{"compound": "SrCaNH", "space_group": "R3m, No. 160", "method": "HSE", "atomic volume [A^3/atom]": 17.9}
{"compound": "ZrTi3S7Se", "space_group": "P3m1, No. 156", "method": "rVV10", "atomic volume [A^3/atom]": 20.8}
{"compound": "LaCoGa5", "space_group": "P4/mmm, No. 123", "method": "r²SCAN", "atomic volume [A^3/atom]": 18.5}
{"compound": "Zn6S5O", "space_group": "Pm, No. 6", "method": "HSE", "atomic volume [A^3/atom]": 18.5}